| Crystal | Symmetry | System | Theory | Remark | Result |
|---|---|---|---|---|---|
| Rh₂CoPtAl₄ | R3̄m | +2% biaxial (0001) strain at constant perpendicular cell length | DFT (r2SCAN) | - | electronic density of states near the Fermi level (within about 0.2 eV) 0.223 states/eV per atom; spin polarization near E_F 32.03 %; maximum spin magnetic moment on a single atom 1.408 μB |
| Pd₂Pt₂Cu | Cmcm | - | r2SCAN+rVV10 | - | electronic density of states near the Fermi level (within about 0.2 eV) 1.426 states/eV per atom |
| CoCu₂ | P3̄m1 | - | DFT (r2SCAN) | - | electronic density of states near the Fermi level (within about 0.2 eV) 0.544 states/eV per atom; mean carrier speed at the Fermi energy 5.332 10⁵ m/s; spin polarization near E_F -49.47 %; maximum spin magnetic moment on a single atom 1.871 μB |
| Ru₂AgCu₃ | Amm2 | - | r2SCAN+SOC | - | electronic density of states near the Fermi level (within about 0.2 eV) 1.044 states/eV per atom |
| La2Pd3CuIn4 | P-4m2 | on the lattice of La2Pd3CuAl4 | DFT (r2SCAN) | doubtful | electronic density of states near the Fermi level (within about 0.2 eV) 0.553 states/eV per atom |
| TaSi | Cmmm | - | r2SCAN+rVV10 | - | electronic density of states near the Fermi level (within about 0.2 eV) 0.386 states/eV per atom; mean carrier speed at the Fermi energy 8.822 10⁵ m/s |
| β-Cr₂N | P3̄1m | pressure: 16 GPa | DFT (r2SCAN) | - | electronic density of states near the Fermi level (within about 0.2 eV) 0.997 states/eV per atom |
| Pt₇Ag | Fm3̄m | - | r2SCAN+rVV10 | - | electronic density of states near the Fermi level (within about 0.2 eV) 1.267 states/eV per atom |
| Hf3Sn | Pm-3m | - | DFT-LDA | - | electronic density of states near the Fermi level (within about 0.2 eV) 1.043 states/eV per atom; mean carrier speed at the Fermi energy 3.260 10⁵ m/s; VRH shear modulus G 50.06 GPa; Hill-averaged Young's modulus 132.9 GPa; elastic tensor component C11 156.1 GPa; elastic tensor component C12 113.8 GPa |
| WTiSeS₃ | - | two-dimensional (2D) nanosheet | DFT (PBEsol) | - | electronic density of states near the Fermi level (within about 0.2 eV) 0.605 states/eV per atom |
| Ba₂PdNiSb₂ | P6̄m2 | - | rev-vdW-DF2 | - | electronic density of states near the Fermi level (within about 0.2 eV) 0.886 states/eV per atom; spin polarization near E_F -10.27 %; maximum spin magnetic moment on a single atom 0.153 μB |
| rhombohedral Bi | - | (101̄0) in-plane biaxial strain of +2% | hybrid DFT (HSE06) | - | electronic density of states near the Fermi level (within about 0.2 eV) 0.055 states/eV per atom |